Computed values

formula & symmetry & functional & mean C–neighbor distance (6 nearest neighbors) [Å] & mean N–neighbor distance (6 nearest neighbors) [Å] \\
\hline
Ti$_8$Al$_2$C$_3$NO$_2$ & Cm, no. 8 & r²SCAN & 2.088 & 2.081 \\